Crystal & Symmetry & Case & Functional & Remark & Result \\
\hline
Cs3Sr2USe6 & C2/m & at 300 K & r2SCAN+rVV10 & - & lattice thermal conductivity κ$_L$ 1.3 W/m·K; κ$_L$ (isotopically pure) 1.3 W/m·K; lattice thermal conductivity κ$_L$ for 100 nm grains 1.0 W/m·K; thermal diffusivity due to phonons 1.2 mm²/s; C$_V$ 1.16 MJ/(m³ K); heat-capacity-weighted anharmonic linewidth (% of frequency) 1.7 \\
Pt$_3$Sc$_2$Si$_2$ & Pbam, #55 & - & r2SCAN + spin-orbit coupling & The undoped crystal's own electrons and holes change the coefficient by 10 μV/K or more up to 10²¹ per cm³ at 300 K, up to 10²¹ at 600 K and up to 10²¹ at 900 K, and the second set's often at heavier doping and lower temperature too. Those values hang on the overlap, and on giving electrons and holes the same relaxation time. HSE06 gives these bands no gap & Seebeck coefficient S$_c$ of the undoped material at 300 K 6 μV K⁻¹; Seebeck coefficient S$_c$ of the undoped material at 600 K 9 μV K⁻¹; Seebeck coefficient S$_c$ of the undoped material at 900 K 6 μV K⁻¹ \\